Formula & Space group & System & Functional & Remark & Smallest-magnitude principal value of the ¹³C hyperfine tensor [MHz] & ¹³C hyperfine tensor eigenvalue with the second-largest absolute value [MHz] & ¹³C hyperfine tensor eigenvalue with the largest absolute value [MHz] & Core-polarization contribution to the ¹³C isotropic hyperfine coupling constant [MHz] \\
\hline
4H-SiC & P63mc, #186 & complex of a B substitutional on C and H at an interstitial site, 4H polytype, charge -1, spin 1/2, on the quasi-cubic site of C, about Cs symmetry, nucleus: C with 4 Si at 1.87 to 1.89 Å, 3.4 Å from the atom with the most spin, mean of 2 alike & HSE & this charge is never the stable one & 34.4 & 34.6 & 35.7 & 0.73 \\
C & Fd-3m, #227 & complex of a monovacancy and H at an interstitial site, charge 0, spin 3/2, about C3v symmetry, nucleus: C with 4 C at 1.54 Å, 2.52 Å from the atom with the most spin, mean of 3 alike, the higher in isotropic coupling's size of 2 such & HSE & a state with opposed spins is lower; not HSE06's ground state & 3.26 & 4.28 & 4.85 & -0.59 \\